Calculated properties

RPA@r2SCAN gives cubic HCl [Pm-3m] (under 1.5 GPa pressure) an enthalpy with the Pnma phase taken as zero of 1877 meV/atom.

MS-PBEl gives CS2 [Pa-3] (at 1.5 GPa) (remark: doubtful: it includes the strain energy of another functional's geometry) an enthalpy with the Pnma phase taken as zero of 0.900 meV/atom.

SCAN predicts that MoCoGe [P63/mmc] (at 6 GPa) (remark: doubtful: it includes the strain energy of another functional's geometry) has an enthalpy with the Pnma phase taken as zero of 129.5 meV/atom.